When cesium sodium uranium selenide (Cs3NaU2Se6) (space group C2/m) is calculated with r²SCAN+rVV10, the site moments (U) is 2.05 μB.
We ran r²SCAN+U on francium manganese fluoride (Fr2MnF6) (space group Fm-3m) and found that its site moments (Mn) is 2.50 μB.
We ran r²SCAN+U on potassium tetrafluorocuprate(II) (space group Cmce) and found that its site moments (Cu) is 0.79 μB.
We ran r²SCAN on europium uranium oxide (Eu2UO5) (space group C2/c) and found that its site moments (Eu) is 6.30 μB and its site moments (U) is 0.86 μB.
We ran r²SCAN+U+rVV10 on manganese plutonium chloride (MnPuCl5) (space group C2/c) and found that its site moments (Mn) is 4.35 μB and its site moments (Pu) is 4.73 μB.
When francium sodium gadolinium chloride (Fr2NaGdCl6) (space group Fm-3m) is calculated with r²SCAN+rVV10, the site moments (Gd) is 6.94 μB.
We ran r²SCAN+U on MgCrV(PO4)2F2 (space group P1) and found that its site moments (Cr) is 2.38 μB and its site moments (V) is 1.49 μB.
We ran r²SCAN+rVV10 on potassium neptunium titanium selenide (K3NpTi2Se6) (space group C2/m) and found that its site moments (Np) is 3.63 μB and its site moments (Ti) is 0.93 μB.
When Nb3V3Sn2 (space group R32) is calculated with r²SCAN, the site moments (Nb) is -0.24 μB, the site moments (V) is 1.00 μB and the site moments (Sn) is -0.03 μB.
When chromium titanium selenide (Cr2TiSe6) (space group C2/m) is calculated with r²SCAN+rVV10, the site moments (Cr) is 2.66 μB and the site moments (Ti) is 0.09 μB.
We ran r²SCAN+U+rVV10 on cesium bismuth copper bromide (CsBiCuBr6) (space group P1) and found that its site moments (Cu) is 0.46 μB.
We ran r²SCAN on strontium iridium platinum arsenide (Sr2IrPt3As4) (space group P-4m2) and found that its site moments (Ir) is 0.26 μB.
We ran r²SCAN on VMoAs4 (space group Cm) and found that its site moments (V) is 0.61 μB and its site moments (Mo) is 0.17 μB.
When cesium copper fluoride (CsCu2F4) (space group I41/a) is calculated with r²SCAN, the site moments (Cu) is 0.41 μB and the site moments (F) is 0.05 μB.
When RbK2YbV2O8 (space group P-3m1) is calculated with r²SCAN, the site moments (Yb) is 0.94 μB.
We ran r²SCAN+U on CaCo(PO4)2 (space group C2/m) and found that its site moments (Co) is 2.87 μB.
When V5W4Fe (space group P4/mmm) is calculated with r²SCAN, the site moments (Fe) is 2.40 μB.
When cesium rubidium neptunium bromide (CsRb2NpBr6) (space group P21/c) is calculated with r²SCAN+U, the site moments (Np) is 3.78 μB.
We ran r²SCAN+rVV10 on cesium sodium niobium bromide (CsNaNbBr6) (space group P-31c) and found that its site moments (Nb) is 0.70 μB.
When Y3Co8Zn (space group R3m) is calculated with r²SCAN, the site moments (Zn) is -0.06 μB.
When SrInUBr6 (space group P-31c) is calculated with r²SCAN+U, the site moments (U) is 2.79 μB.
When Ni(H2PO2)2·6H2O (space group C2/c) is calculated with r²SCAN+rVV10, the site moments (Ni) is 1.71 μB.
When FePt12Cu3 (space group P4/mmm) is calculated with r²SCAN, the site moments (Fe) is 3.56 μB.
When K2CrPN4 (space group I-4) is calculated with r²SCAN, the site moments (Cr) is 0.97 μB and the site moments (N) is -0.06 μB.
We ran r²SCAN on intermetallic Sc2FePt9 (space group P4/mmm) and found that its site moments (Fe) is 3.63 μB.
We ran r²SCAN+rVV10 on scandium plutonium bromide (ScPuBr5) (space group P21/m) and found that its site moments (Sc) is 0.27 μB and its site moments (Pu) is 5.21 μB.
We ran r²SCAN on Ni2Pt (space group I41/amd) and found that its site moments (Pt) is 0.35 μB.
We ran r²SCAN+U on cesium copper nickel fluoride (Cs2CuNi3F12) (space group R-3m) and found that its site moments (Cu) is -1.17 μB and its site moments (Ni) is 1.50 μB.
When intermetallic Fe15Co (space group Pm-3m) is calculated with r²SCAN, the site moments (Co) is 1.92 μB.
We ran r²SCAN+U on rubidium potassium manganese oxide (Rb2KMnO4) (space group Imm2) and found that its site moments (Mn) is 1.55 μB.
We ran r²SCAN+rVV10 on rubidium plutonium hafnium sulfide (Rb3Pu2HfS6) (space group C2/m) and found that its site moments (Pu) is 4.94 μB and its site moments (Hf) is 0.12 μB.
When manganese plutonium sulfide (Mn4PuS8) (space group R-3m) is calculated with r²SCAN, the site moments (Pu) is 4.74 μB.